When 2H-tungsten ditelluride is calculated with r2SCAN+rVV10, the bulk modulus K is 41 GPa. When sodalite-type Ca4Al6O12S in I-43m is calculated with r2SCAN meta-GGA, the bulk modulus K is 95 GPa. We ran r2SCAN meta-GGA on inverse Heusler Fe2CoAl and found that its bulk modulus K is 167 GPa. We ran r2SCAN meta-GGA on Mn5Co3 in Cmmm and found that its bulk modulus K is 145 GPa. We ran r2SCAN meta-GGA on Zr4Cr4Si7 in I4/mmm and found that its bulk modulus K is 135 GPa. When Ba2SiSe3S in P2_1/m is calculated with r2SCAN+rVV10, the bulk modulus K is 30 GPa. We ran r2SCAN meta-GGA on Dy2FeSi2 in C2/m and found that its bulk modulus K is 95 GPa. We ran r2SCAN meta-GGA on rutile titanium dioxide in P4_2/mnm and found that its bulk modulus K is 235 GPa. Experiment gives TiO2 (P42/mnm) a bulk modulus of 211.5 GPa (rutile, adiabatic).